Computed values

* elementary step NH₃* → NH₂* + H* on I-covered Mo(321) with 6.3 preadsorbed I atoms per nm², 1.11 nm² cell: rev-vdW-DF2 (remark: the barrier may be too high, as the path starts above the reactants' lowest state; the layer rearranges into a higher form than its reference, and a lower one may exist) TS N···H distance (bond cleavage) 1.37 angstrom, modulus of the imaginary harmonic frequency of the transition structure on a rigid slab 1313 cm^-1, net Bader charge of the adsorbate at the transition state -0.30 e, ZPVE correction to the forward barrier height -0.18 eV
* β-phase Si₃N₄ (0001) surface with areal densities of 6.0 NH₂/nm² and 6.0 NH/nm², band of the Si-N stretch of NH2 bonded to Si (mixed with the motion of the slab's own bonds; 2 modes per cell) at the reacting site after the step N-H* + Ru(EtCp)(dmpd) → N-Ru(EtCp)* + Hdmpd (dmpd = 2,4-dimethylpentadienyl), 1.5 nm² cell: rev-vdW-DF2 (remark: the product may have lower forms) ⟨d⟩ of the stretching bonds 1.727 angstrom